Computed values

r²SCAN molecular dynamics predicts that a recoil event initiated on the oxygen sublattice of HfO₂ (baddeleyite-type monoclinic cell, a < b < c, β = 99°, recoil atom bonded to 4 Hf, 192-atom supercell at 0 K, PKA direction [-0.2 -0.29 -1], 33° off the direction to a bonded neighbour, impact parameter 0.9 Å to the O atom 2.5 Å ahead, single trajectory, PKA energy 42.8 eV) has a distance of the primary knock-on atom (PKA) from its initial position at 313.28 fs of 2.22 angstrom, a distance of the primary knock-on atom (PKA) from its initial position at 469.72 fs of 2.64 angstrom and a distance of the primary knock-on atom (PKA) from its initial position at 702.22 fs of 2.47 angstrom. r²SCAN molecular dynamics gives a recoil event initiated on the oxygen sublattice of InGaZnO₄ (layered, Ga/Zn-ordered structure, axes b < a < c, bonded to 3 In and 1 Zn, 182-atom cell at 0 K, kicked along [-0.12 -1 0.98], 48° from pointing at a bonded neighbour, on a line that passes 0.6 Å from the Ga atom 4.5 Å ahead, one trajectory after a recoil of 15.7 eV) (remark: may be off, as a trajectory didn't conserve energy well) a distance of the primary knock-on atom (PKA) from its initial position at 314.39 fs of 3.33 angstrom and a distance of the primary knock-on atom (PKA) from its initial position at 468.13 fs of 3.52 angstrom. r²SCAN molecular dynamics predicts that a recoil event initiated on the sulfur sublattice of MoS₂ (2H polytype, 3-fold Mo-coordinated, 150-atom supercell at 0 K, r2SCAN+rVV10 lattice constants, recoil ~3° off a bond axis, pointing away from that neighbour, 98° from the nearest bond direction, 133° from the c axis, impact parameter 0.2 Å to the S atom 4.8 Å ahead, single trajectory at a 9.09 eV recoil) has a distance of the primary knock-on atom (PKA) from its initial position at 38.71 fs of 2.08 angstrom, a distance of the primary knock-on atom (PKA) from its initial position at 58.43 fs of 2.61 angstrom, a distance of the primary knock-on atom (PKA) from its initial position at 90.28 fs of 2.99 angstrom, a distance of the primary knock-on atom (PKA) from its initial position at 132.75 fs of 3.46 angstrom, a distance of the primary knock-on atom (PKA) from its initial position at 196.45 fs of 4.51 angstrom and a distance of the primary knock-on atom (PKA) from its initial position at 297.31 fs of 4.69 angstrom.